[HISS] Si dangling bond (backed by two C and one N) with added SH near the interface of nitrided SiO2 on 4H-SiC(11-20), d = 0.7 Å into 4H-SiC from interface 2 (remark: one site in one model; the site was built around H, so may be tight; a lower structure may be missing; not checked against measurements): E_bind (>0 = bound) relative to free SH•, charge +1 before and after = 0.74 eV, E_bind (>0 = bound) relative to free SH•, charge 0 before and after = 2.75 eV, binding energy (positive if bound) relative to a free SH radical (Fermi level at the VBM of 4H-SiC) = 1.09 eV, binding energy (positive if bound) relative to a free SH radical (Fermi level at mid-gap of 4H-SiC) = 2.75 eV, binding energy (positive if bound) relative to a free SH radical (Fermi level at the CBM of 4H-SiC) = 2.30 eV